Relaxed structures from a DFT study of O on C's site near the interface of SiO2 on the polar faces of 4H-SiC

They can include metastable forms and reference structures, such as a clean host or a free molecule. Learned potentials proposed many of the starting structures, and made any amorphous part.

A periodic cell (C90H8O64Si120, charge +2), relaxed in r2SCAN:
282
Lattice="11.0972 0 0 -0.4268 11.089 0 -0.8096 0.6209 25.9901" pbc="T T T"
C 4.061 4.655 0.485
O 3.184 7.846 0.529
C 4.932 1.648 0.628
C 10.845 0.118 0.741
C 7.952 1.056 0.714
C 1.876 2.39 0.74
C 0.943 5.307 0.68
C 6.13 6.875 0.693
C 8.276 9.033 0.681
C 2.319 10.584 0.727
C 9.996 3.059 0.765
C 7.021 3.906 0.757
C 9.173 6.078 0.792
C 0.208 8.287 0.762
C 5.3 9.84 0.75
Si 3.618 2.868 1.239
Si 6.595 2.189 1.342
Si 5.739 5.135 1.304
Si 2.682 5.586 1.259
Si 4.977 8.149 1.349
Si 1.847 8.91 1.339
Si 7.048 10.343 1.261
Si 1.439 0.676 1.372
Si 0.575 3.553 1.384
Si 8.727 4.327 1.381
Si -0.241 6.596 1.425
Si 7.859 7.338 1.351
Si 9.981 9.512 1.363
Si 4.035 11.069 1.356
Si 9.623 1.371 1.484
C 2.742 5.844 3.104
C 1.464 0.672 3.241
C 6.59 2.159 3.22
C 3.614 2.899 3.15
C 0.609 3.61 3.247
C 8.729 4.363 3.246
C 5.723 5.115 3.183
C 7.869 7.324 3.219
C 4.851 8.075 3.181
C 1.919 8.799 3.184
C 9.999 9.523 3.236
C 7.029 10.318 3.171
C 4.032 11.043 3.222
C 9.595 1.392 3.312
C -0.227 6.576 3.265
Si 5.308 3.387 3.847
Si 2.325 4.096 3.837
Si 4.455 6.336 3.821
Si 1.476 7.077 3.844
Si 6.599 8.583 3.833
Si 6.171 0.439 3.86
Si 3.179 1.178 3.86
Si 0.198 1.893 3.921
Si 8.294 2.638 3.889
Si 10.434 4.847 3.891
Si 7.438 5.598 3.857
Si 9.576 7.811 3.886
Si 3.604 9.326 3.864
Si 0.608 10.036 3.872
Si 8.723 10.757 3.894
C 6.166 0.423 5.741
C 3.18 1.177 5.748
C 5.308 3.386 5.733
C 2.338 4.13 5.724
C 7.437 5.601 5.734
C 4.447 6.35 5.707
C 1.49 7.08 5.724
C 6.58 8.57 5.718
C 3.602 9.309 5.74
C 0.196 1.9 5.783
C 8.293 2.637 5.759
C 10.438 4.855 5.757
C 9.58 7.812 5.756
C 0.621 10.03 5.753
C 8.721 10.758 5.765
Si 1.478 0.673 6.406
Si 9.573 1.4 6.391
Si 6.584 2.143 6.382
Si 3.612 2.896 6.393
Si 0.63 3.632 6.387
Si 8.723 4.365 6.377
Si 5.726 5.115 6.364
Si 2.757 5.851 6.384
Si -0.223 6.583 6.373
Si 7.86 7.331 6.365
Si 4.879 8.073 6.373
Si 1.904 8.803 6.391
Si 10.006 9.536 6.4
Si 7.011 10.285 6.397
Si 4.035 11.033 6.394
C 8.728 4.366 8.242
C 5.722 5.12 8.235
C -0.214 6.59 8.238
C 7.858 7.341 8.229
C 1.476 0.676 8.283
C 9.574 1.398 8.252
C 6.578 2.134 8.254
C 3.61 2.893 8.278
C 0.641 3.635 8.253
C 2.756 5.85 8.269
C 4.883 8.071 8.255
C 1.904 8.804 8.269
C 10.01 9.543 8.273
C 7.011 10.287 8.278
C 4.032 11.028 8.278
Si 6.989 3.866 8.843
Si 9.159 6.123 8.832
Si 7.871 0.925 8.922
Si 4.88 1.659 8.945
Si 1.906 2.408 8.93
Si 10.035 3.114 8.857
Si 4.03 4.617 8.923
Si 1.049 5.354 8.917
Si 6.161 6.84 8.894
Si 3.186 7.574 8.921
Si 0.195 8.309 8.907
Si 8.294 9.054 8.909
Si 5.306 9.792 8.927
Si 2.329 10.53 8.92
Si -0.667 11.274 8.914
C 10.048 3.104 10.711
C 6.982 3.858 10.687
C 9.16 6.129 10.675
C 7.876 0.931 10.825
C 1.905 2.418 10.828
C 4.035 4.619 10.822
C 1.049 5.352 10.819
C 6.164 6.839 10.784
C 3.191 7.576 10.82
C 0.192 8.304 10.79
C 8.294 9.054 10.797
C 5.308 9.792 10.823
C 2.325 10.532 10.801
C -0.67 11.283 10.798
C 4.878 1.659 10.865
Si 8.73 4.364 11.113
Si 1.47 0.684 11.418
Si 5.769 5.102 11.4
Si -0.26 6.571 11.409
Si 7.88 7.309 11.4
Si 1.895 8.808 11.429
Si 10.012 9.552 11.407
Si 9.585 1.435 11.463
Si 6.604 2.173 11.46
Si 3.598 2.91 11.508
Si 0.601 3.631 11.466
Si 2.762 5.853 11.464
Si 4.9 8.069 11.474
Si 7.018 10.288 11.451
Si 4.02 11.006 11.487
C 8.737 4.349 12.834
C 1.475 0.686 13.271
C 5.813 5.089 13.276
C -0.287 6.544 13.307
C 7.899 7.281 13.294
C 1.877 8.805 13.3
C 10.015 9.568 13.273
C 7.019 10.289 13.336
C 9.583 1.463 13.434
C 6.618 2.186 13.387
C 0.564 3.635 13.415
C 2.781 5.868 13.365
C 4.918 8.064 13.412
C 4.018 10.989 13.404
C 3.582 2.93 13.464
Si 7.634 5.448 13.812
Si 8.354 2.889 13.893
Si 10.193 4.803 13.864
Si 4.552 6.307 13.935
Si 1.419 7.082 13.909
Si 9.594 7.826 13.863
Si 0.617 10.055 13.898
Si 8.728 10.789 13.941
Si 6.166 0.438 13.974
Si 3.163 1.156 13.971
Si 0.224 1.883 14.003
Si 5.346 3.421 13.972
Si 6.662 8.537 13.98
Si 3.555 9.225 14.043
Si 2.246 4.204 14.052
C 8.717 4.416 15.159
H 1.26 7.155 15.356
O 9.538 7.963 15.493
O 0.673 10.223 15.543
O 6.046 0.451 15.589
O 2.96 1.04 15.602
O 5.509 3.63 15.603
O 4.788 6.169 15.564
O 6.991 8.58 15.612
O 8.735 10.538 15.573
O 0.429 1.671 15.663
O 1.995 4.489 15.668
O 3.329 8.95 15.659
Si 8.491 9.028 16.148
Si 1.533 0.558 16.231
H 8.697 4.457 16.245
Si 5.185 4.919 16.532
H 10.402 1.753 17.103
Si 2.402 5.14 17.106
O 2.447 6.756 17.108
Si 3.086 8.252 17.12
Si 6.22 0.762 17.151
O 7.443 1.805 17.312
O 3.881 4.571 17.423
O 6.278 5.29 17.659
O 8.768 8.988 17.717
O 1.652 0.43 17.834
O 4.885 1.46 17.773
O 4.551 8.188 17.793
O 6.09 10.419 17.867
O 10.013 1.54 17.963
O 2.098 9.115 18.075
O 1.499 4.587 18.335
Si 8.602 2.171 18.376
O 8.729 3.791 18.519
Si 5.592 9.078 18.633
O 8.964 6.505 18.697
Si 8.406 8.009 18.946
Si 1.487 10.339 18.939
O 6.794 8.086 19.059
Si 4.567 2.232 19.165
O 3.002 2.615 19.315
Si 5.887 5.057 19.255
O 5.499 3.5 19.433
Si 8.703 5.1 19.473
Si 1.883 3.714 19.654
H 4.835 5.951 19.73
O 0.08 10.033 19.67
O 8.151 1.471 19.773
O 4.868 9.568 19.983
O 7.234 5.257 20.137
O 0.533 3.009 20.217
O 2.512 10.682 20.173
O 4.978 1.183 20.325
O 9.07 8.595 20.294
O 9.803 4.897 20.641
Si 4.065 10.775 20.659
Si -1.001 9.72 20.82
O 2.417 4.686 20.883
Si 8.668 1.189 21.264
Si -0.529 3.625 21.283
O 9.254 11.009 21.324
O 9.512 2.5 21.735
O 1.08 6.763 21.804
O -0.225 9.079 22.117
O 7.356 0.945 22.218
Si 1.63 5.273 22.166
O 4.513 10.658 22.227
O 0.381 4.266 22.503
Si 0.183 7.683 22.771
Si 5.62 11.528 23.038
O 9.967 6.831 23.215
O 2.503 5.527 23.522
O 5.208 1.56 23.831
O 8.806 4.479 24.09
O 1.111 7.951 24.139
O 4.145 3.727 24.222
O 9.761 2.053 24.309
O 5.064 6.02 24.298
O 6.666 8.255 24.274
O 2.395 10.19 24.315
O 8.709 10.382 24.32
O 6.15 10.662 24.3
O -0.01 11.256 24.313
O 2.6 1.652 24.358
Si 9.572 5.884 24.448
O 3.899 8.193 24.363
Si 3.671 5.191 24.57
Si 4.081 2.227 24.727
Si 2.424 8.653 24.696
Si 5.329 7.522 24.819
Si 7.312 9.688 24.813
Si 1.478 11.391 24.873
Si 9.617 11.643 24.86
Si 8.78 3.133 25.022
O 7.431 2.152 25.31
O -0.106 5.644 25.278
O 8.555 6.789 25.342
H 0.984 3.026 25.635
H 4.489 10.474 25.648
H 6.242 4.51 25.653
H -0.655 8.88 25.659

A periodic cell (C90H8O64Si120, charge +1, net moment 1 μB), relaxed in r2SCAN:
282
Lattice="11.0972 0 0 -0.4268 11.089 0 -0.8096 0.6209 25.9901" pbc="T T T"
O 3.44 7.302 0.363
C 4.08 4.585 0.491
C 4.932 1.606 0.639
C 7.954 1.02 0.721
C 0.989 5.319 0.684
C 6.177 6.829 0.669
C 8.26 9.013 0.689
C 5.263 9.778 0.747
C 10.839 0.107 0.757
C 1.88 2.388 0.751
C 10.015 3.045 0.773
C 7.041 3.866 0.763
C 9.196 6.048 0.804
C 0.16 8.293 0.8
C 2.297 10.6 0.78
Si 2.772 5.744 1.145
Si 3.628 2.858 1.234
Si 6.594 2.156 1.341
Si 5.752 5.096 1.288
Si 7.871 7.304 1.344
Si 4.954 8.054 1.312
Si 7.02 10.301 1.26
Si 1.429 0.682 1.392
Si 0.603 3.581 1.376
Si 8.741 4.303 1.386
Si -0.221 6.585 1.426
Si 9.957 9.506 1.381
Si 4.021 11.029 1.367
Si 9.622 1.358 1.491
Si 1.754 8.969 1.472
C 2.75 5.86 3.07
C 6.587 2.141 3.225
C 3.613 2.89 3.154
C 0.61 3.614 3.249
C 5.724 5.1 3.181
C 7.866 7.31 3.221
C 4.843 8.053 3.169
C 7.015 10.303 3.176
C 4.023 11.027 3.237
C 1.45 0.676 3.266
C 9.59 1.385 3.324
C 8.729 4.35 3.254
C -0.228 6.572 3.275
C 1.865 8.829 3.303
C 9.98 9.522 3.259
Si 5.304 3.375 3.841
Si 2.332 4.119 3.807
Si 4.445 6.326 3.813
Si 6.583 8.564 3.822
Si 6.159 0.423 3.862
Si 3.17 1.174 3.863
Si 0.195 1.901 3.926
Si 8.288 2.628 3.891
Si 10.435 4.844 3.89
Si 7.433 5.585 3.853
Si 1.481 7.076 3.854
Si 9.571 7.804 3.89
Si 3.589 9.306 3.871
Si 0.581 10.047 3.918
Si 8.707 10.749 3.899
C 6.158 0.415 5.749
C 5.304 3.377 5.736
C 2.334 4.129 5.717
C 7.432 5.592 5.738
C 4.442 6.34 5.711
C 1.484 7.069 5.742
C 6.573 8.56 5.719
C 3.172 1.17 5.759
C 0.187 1.902 5.794
C 8.285 2.63 5.766
C 10.432 4.85 5.764
C 9.574 7.807 5.767
C 3.599 9.3 5.756
C 0.598 10.04 5.797
C 8.707 10.754 5.776
Si 1.467 0.675 6.419
Si 9.566 1.395 6.393
Si 6.576 2.135 6.382
Si 3.603 2.892 6.387
Si 0.629 3.632 6.384
Si 8.718 4.359 6.376
Si 5.72 5.107 6.361
Si 2.752 5.843 6.384
Si -0.228 6.577 6.377
Si 7.853 7.324 6.363
Si 4.872 8.063 6.374
Si 1.893 8.8 6.394
Si 9.992 9.533 6.414
Si 7.001 10.275 6.397
Si 4.027 11.025 6.397
C 8.722 4.358 8.248
C 5.717 5.112 8.24
C -0.222 6.583 8.248
C 7.851 7.333 8.236
C 1.469 0.675 8.3
C 9.567 1.392 8.261
C 6.571 2.127 8.26
C 3.603 2.888 8.283
C 0.636 3.631 8.258
C 2.751 5.842 8.277
C 4.877 8.062 8.264
C 1.897 8.798 8.28
C 9.997 9.536 8.29
C 7.003 10.278 8.285
C 4.024 11.021 8.288
Si 6.984 3.858 8.844
Si 9.152 6.115 8.835
Si 7.864 0.917 8.924
Si 4.873 1.653 8.946
Si 1.901 2.405 8.935
Si 10.031 3.108 8.858
Si 4.025 4.609 8.924
Si 1.044 5.348 8.919
Si 6.155 6.831 8.896
Si 3.179 7.566 8.924
Si 0.187 8.302 8.912
Si 8.284 9.046 8.915
Si 5.299 9.783 8.929
Si 2.321 10.524 8.925
Si -0.675 11.268 8.92
C 10.043 3.096 10.718
C 6.977 3.849 10.693
C 9.153 6.121 10.682
C 7.869 0.922 10.831
C 1.9 2.411 10.837
C 4.03 4.61 10.829
C 1.044 5.345 10.826
C 6.158 6.83 10.791
C 3.185 7.568 10.827
C 0.185 8.297 10.799
C 8.286 9.045 10.806
C 5.301 9.784 10.831
C 2.319 10.524 10.811
C -0.677 11.275 10.808
C 4.871 1.651 10.872
Si 8.724 4.356 11.116
Si 1.464 0.676 11.423
Si 5.763 5.093 11.402
Si -0.266 6.562 11.412
Si 7.873 7.3 11.404
Si 1.889 8.8 11.433
Si 10.005 9.543 11.412
Si 9.578 1.427 11.466
Si 6.597 2.164 11.462
Si 3.593 2.902 11.512
Si 0.596 3.623 11.47
Si 2.757 5.844 11.467
Si 4.894 8.06 11.476
Si 7.012 10.279 11.455
Si 4.014 10.998 11.491
C 8.732 4.339 12.84
C 1.47 0.677 13.279
C 5.808 5.08 13.282
C -0.292 6.534 13.313
C 7.893 7.271 13.3
C 1.872 8.796 13.307
C 10.009 9.559 13.28
C 7.014 10.279 13.342
C 9.577 1.453 13.444
C 6.612 2.176 13.393
C 0.558 3.627 13.423
C 2.776 5.859 13.373
C 4.913 8.054 13.418
C 4.013 10.98 13.412
C 3.576 2.921 13.473
Si 7.629 5.438 13.816
Si 8.348 2.879 13.898
Si 10.188 4.793 13.869
Si 4.548 6.298 13.939
Si 1.414 7.072 13.914
Si 9.589 7.815 13.867
Si 0.612 10.045 13.902
Si 8.723 10.778 13.948
Si 6.163 0.428 13.978
Si 3.158 1.147 13.976
Si 0.219 1.874 14.008
Si 5.341 3.412 13.976
Si 6.656 8.527 13.983
Si 3.551 9.215 14.048
Si 2.241 4.195 14.058
C 8.711 4.407 15.165
H 1.255 7.146 15.361
O 9.533 7.948 15.499
O 0.667 10.212 15.549
O 6.055 0.434 15.595
O 2.955 1.028 15.609
O 5.508 3.622 15.609
O 4.787 6.161 15.57
O 6.984 8.567 15.617
O 8.729 10.523 15.582
O 0.426 1.661 15.669
O 1.991 4.478 15.676
O 3.329 8.939 15.666
Si 1.528 0.546 16.237
Si 8.483 9.011 16.153
H 8.688 4.448 16.251
Si 5.184 4.911 16.537
H 10.401 1.748 17.101
Si 2.399 5.129 17.113
O 2.444 6.745 17.113
Si 3.084 8.24 17.126
Si 6.221 0.745 17.157
O 7.446 1.784 17.329
O 3.879 4.563 17.427
O 6.277 5.279 17.666
O 8.759 8.962 17.722
O 4.884 1.45 17.76
O 4.546 8.175 17.805
O 1.22 11.504 17.839
O 6.083 10.403 17.879
O 10.018 1.525 17.962
O 2.096 9.103 18.078
O 1.5 4.575 18.342
Si 8.608 2.147 18.392
O 8.727 3.768 18.538
Si 5.585 9.063 18.65
O 8.958 6.481 18.716
Si 1.483 10.325 18.945
Si 8.399 7.987 18.956
O 6.788 8.068 19.07
Si 4.561 2.214 19.156
O 2.995 2.587 19.293
Si 5.884 5.041 19.262
O 5.487 3.486 19.429
Si 8.703 5.075 19.496
Si 1.885 3.69 19.657
H 4.835 5.939 19.737
O 0.077 10.009 19.669
O 8.168 1.436 19.784
O 4.863 9.553 20
O 7.229 5.232 20.148
O 0.53 2.991 20.21
O 2.508 10.672 20.176
O 4.981 1.165 20.308
O 9.065 8.578 20.298
O 9.8 4.868 20.663
Si 4.06 10.767 20.671
Si -0.991 9.687 20.832
O 2.444 4.638 20.887
Si 8.68 1.155 21.281
Si -0.517 3.598 21.3
O 9.272 10.98 21.338
O 9.523 2.47 21.741
O 1.072 6.697 21.762
O -0.206 9.024 22.103
O 7.362 0.907 22.219
Si 1.66 5.235 22.172
O 4.494 10.672 22.237
O 0.413 4.22 22.507
Si 0.197 7.619 22.754
Si 5.628 11.503 23.059
O 9.97 6.789 23.204
O 2.545 5.522 23.511
O 5.26 1.555 23.86
O 8.836 4.438 24.086
O 1.161 7.85 24.08
O 4.059 3.648 24.194
O 4.008 8.159 24.182
O 9.8 2.022 24.317
O 5.098 5.936 24.308
O 6.724 8.205 24.261
O 8.71 10.366 24.33
O 6.147 10.601 24.29
O 0.005 11.177 24.348
O 2.65 1.488 24.35
Si 9.589 5.852 24.456
O 2.398 10.026 24.486
Si 3.688 5.13 24.588
Si 4.079 2.159 24.744
Si 2.515 8.454 24.671
Si 5.374 7.463 24.781
Si 7.323 9.65 24.821
Si 1.491 11.273 24.938
Si 9.637 11.61 24.883
Si 8.813 3.101 25.034
O 7.47 2.107 25.318
O -0.091 5.628 25.271
O 8.56 6.741 25.348
H 0.986 3.005 25.645
H 4.461 10.441 25.646
H 6.267 4.473 25.659
H -0.626 8.892 25.696

A periodic cell (C90H8O64Si120, charge +2), relaxed in HSE06:
282
Lattice="11.0972 0 0 -0.4268 11.089 0 -0.8096 0.6209 25.9901" pbc="T T T"
C 4.058 4.644 0.5
O 3.183 7.845 0.547
C 4.936 1.639 0.646
C 7.955 1.053 0.729
C 0.939 5.297 0.697
C 6.125 6.867 0.712
C 8.272 9.029 0.699
C 2.32 10.579 0.749
C 10.845 0.112 0.765
C 1.877 2.381 0.762
C 9.996 3.051 0.792
C 7.021 3.898 0.777
C 9.173 6.071 0.801
C 0.208 8.279 0.783
C 5.302 9.835 0.767
Si 3.621 2.857 1.256
Si 5.736 5.125 1.32
Si 2.677 5.564 1.28
Si 7.048 10.34 1.28
Si 1.439 0.668 1.394
Si 6.596 2.182 1.365
Si 0.575 3.544 1.407
Si 8.726 4.321 1.4
Si -0.243 6.587 1.445
Si 7.857 7.33 1.364
Si 4.971 8.143 1.363
Si 1.849 8.902 1.356
Si 9.979 9.503 1.382
Si 4.036 11.062 1.374
Si 9.623 1.363 1.507
C 2.741 5.834 3.118
C 6.589 2.15 3.238
C 3.615 2.89 3.165
C 5.721 5.106 3.198
C 7.868 7.316 3.231
C 4.848 8.067 3.194
C 1.919 8.79 3.2
C 7.029 10.311 3.186
C 4.032 11.035 3.238
C 1.464 0.663 3.26
C 9.595 1.383 3.333
C 0.609 3.6 3.267
C 8.728 4.355 3.262
C -0.228 6.566 3.282
C 9.997 9.513 3.252
Si 4.454 6.328 3.833
Si 6.597 8.574 3.843
Si 6.17 0.43 3.874
Si 3.179 1.169 3.873
Si 0.198 1.884 3.938
Si 8.293 2.63 3.903
Si 5.308 3.378 3.86
Si 2.325 4.087 3.852
Si 10.433 4.837 3.905
Si 7.436 5.59 3.868
Si 1.476 7.068 3.857
Si 9.574 7.802 3.899
Si 3.603 9.318 3.877
Si 0.607 10.026 3.885
Si 8.722 10.747 3.909
C 5.307 3.376 5.743
C 2.338 4.121 5.734
C 7.436 5.591 5.743
C 4.445 6.341 5.715
C 1.49 7.07 5.733
C 6.579 8.561 5.725
C 6.165 0.413 5.751
C 3.18 1.168 5.758
C 0.196 1.89 5.795
C 8.292 2.627 5.769
C 10.438 4.845 5.768
C 9.579 7.802 5.765
C 3.602 9.3 5.751
C 0.621 10.02 5.763
C 8.72 10.747 5.775
Si 1.478 0.663 6.414
Si 9.572 1.389 6.397
Si 6.582 2.133 6.389
Si 3.611 2.886 6.401
Si 0.631 3.622 6.394
Si 8.722 4.356 6.383
Si 5.725 5.106 6.369
Si 2.757 5.841 6.391
Si -0.223 6.574 6.379
Si 7.858 7.322 6.369
Si 4.878 8.064 6.379
Si 1.904 8.793 6.398
Si 10.005 9.525 6.407
Si 7.01 10.275 6.404
Si 4.034 11.024 6.402
C 8.727 4.355 8.246
C 5.72 5.111 8.238
C -0.214 6.58 8.241
C 7.857 7.332 8.231
C 1.476 0.665 8.288
C 9.572 1.387 8.255
C 6.576 2.123 8.258
C 3.609 2.882 8.283
C 0.641 3.625 8.256
C 2.755 5.839 8.273
C 4.882 8.061 8.259
C 1.904 8.793 8.273
C 10.009 9.532 8.277
C 7.01 10.276 8.282
C 4.031 11.018 8.283
Si 6.987 3.855 8.841
Si 9.159 6.114 8.829
Si 7.87 0.915 8.924
Si 4.879 1.649 8.949
Si 1.906 2.397 8.933
Si 10.036 3.102 8.856
Si 4.03 4.606 8.924
Si 1.049 5.343 8.918
Si 6.16 6.829 8.895
Si 3.185 7.563 8.923
Si 0.195 8.298 8.908
Si 8.293 9.044 8.909
Si 5.305 9.781 8.929
Si 2.329 10.52 8.922
Si -0.668 11.263 8.915
C 10.05 3.091 10.707
C 6.979 3.846 10.682
C 9.16 6.12 10.668
C 7.875 0.92 10.823
C 1.904 2.407 10.827
C 4.035 4.607 10.819
C 1.049 5.34 10.816
C 6.163 6.829 10.781
C 3.191 7.565 10.817
C 0.192 8.293 10.787
C 8.292 9.043 10.794
C 5.306 9.781 10.822
C 2.325 10.521 10.8
C -0.671 11.272 10.796
C 4.876 1.648 10.865
Si 8.729 4.353 11.095
Si 1.469 0.673 11.412
Si 5.769 5.091 11.392
Si -0.261 6.559 11.402
Si 7.879 7.297 11.393
Si 1.894 8.796 11.423
Si 10.011 9.54 11.399
Si 7.017 10.278 11.445
Si 9.584 1.424 11.46
Si 6.603 2.162 11.456
Si 3.597 2.899 11.506
Si 0.6 3.619 11.463
Si 2.762 5.841 11.458
Si 4.899 8.058 11.47
Si 4.019 10.995 11.486
C 8.737 4.336 12.814
C 1.474 0.675 13.263
C 5.816 5.079 13.265
C -0.287 6.529 13.295
C 7.899 7.266 13.281
C 1.876 8.793 13.292
C 10.014 9.555 13.262
C 7.017 10.278 13.328
C 9.58 1.451 13.426
C 6.618 2.176 13.379
C 0.561 3.624 13.407
C 2.782 5.856 13.354
C 4.918 8.053 13.404
C 4.017 10.977 13.401
C 3.58 2.919 13.458
Si 10.191 4.79 13.845
Si 7.636 5.433 13.792
Si 9.594 7.811 13.848
Si 8.353 2.879 13.874
Si 4.553 6.295 13.922
Si 1.419 7.068 13.896
Si 0.616 10.043 13.885
Si 8.727 10.773 13.93
Si 6.166 0.429 13.969
Si 3.159 1.145 13.963
Si 0.222 1.87 13.994
Si 5.346 3.412 13.96
Si 2.244 4.194 14.042
Si 6.664 8.524 13.965
Si 3.554 9.211 14.036
C 8.717 4.404 15.13
H 1.261 7.135 15.343
O 4.79 6.157 15.548
O 9.54 7.943 15.475
O 0.67 10.212 15.527
O 6.053 0.451 15.583
O 2.949 1.027 15.59
O 5.51 3.626 15.588
O 6.996 8.562 15.592
O 8.737 10.513 15.557
O 0.423 1.654 15.651
O 1.99 4.485 15.655
O 3.326 8.934 15.65
Si 8.492 9.005 16.128
Si 1.526 0.542 16.216
H 8.7 4.445 16.215
Si 5.181 4.909 16.517
Si 6.215 0.755 17.146
H 10.399 1.764 17.091
Si 2.399 5.135 17.09
O 2.443 6.749 17.09
Si 3.079 8.243 17.112
O 7.445 1.782 17.323
O 3.875 4.565 17.403
O 6.265 5.274 17.652
O 8.761 8.957 17.696
O 4.886 1.463 17.763
O 4.535 8.19 17.798
O 1.218 11.492 17.818
O 6.067 10.413 17.862
O 10.017 1.556 17.953
O 2.082 9.095 18.065
O 1.504 4.589 18.326
Si 8.604 2.166 18.376
O 8.711 3.786 18.513
Si 5.582 9.073 18.634
O 8.952 6.491 18.709
Si 8.397 7.997 18.937
Si 1.482 10.321 18.93
O 6.789 8.086 19.052
Si 4.555 2.226 19.155
Si 5.87 5.046 19.245
O 2.993 2.612 19.304
O 5.478 3.495 19.433
Si 8.684 5.085 19.476
Si 1.882 3.716 19.645
H 4.821 5.946 19.716
O 0.085 10.021 19.678
O 8.173 1.468 19.778
O 4.874 9.562 19.991
O 7.214 5.244 20.13
O 0.531 3.017 20.203
O 2.515 10.663 20.156
O 4.962 1.175 20.31
O 9.066 8.591 20.277
O 9.774 4.867 20.648
Si 4.061 10.769 20.653
Si -1.002 9.701 20.818
O 2.417 4.682 20.877
Si 8.678 1.173 21.268
Si -0.528 3.61 21.28
O 9.25 10.985 21.325
O 9.538 2.469 21.745
O 1.088 6.747 21.822
O -0.236 9.047 22.113
O 7.358 0.939 22.214
Si 1.635 5.255 22.166
O 4.512 10.667 22.22
O 0.385 4.251 22.491
Si 0.188 7.665 22.784
Si 5.623 11.524 23.036
O 9.98 6.811 23.243
O 2.507 5.489 23.527
O 5.213 1.549 23.841
O 8.806 4.469 24.125
O 1.119 7.946 24.145
O 9.75 2.043 24.337
O 4.166 3.717 24.251
O 5.054 6.02 24.316
O 6.662 8.249 24.305
O 2.385 10.185 24.34
O 6.155 10.653 24.293
O -0.01 11.264 24.34
O 2.609 1.645 24.382
O 3.896 8.193 24.39
O 8.711 10.376 24.354
Si 9.575 5.872 24.475
Si 3.672 5.177 24.583
Si 4.091 2.215 24.744
Si 2.421 8.651 24.719
Si 5.322 7.518 24.841
Si 7.308 9.686 24.83
Si 1.478 11.391 24.897
Si 9.616 11.639 24.888
Si 8.777 3.124 25.053
O 7.431 2.148 25.349
O -0.111 5.635 25.311
O 8.56 6.776 25.368
H 0.984 3.014 25.659
H 6.24 4.502 25.674
H -0.655 8.873 25.681
H 4.494 10.47 25.665
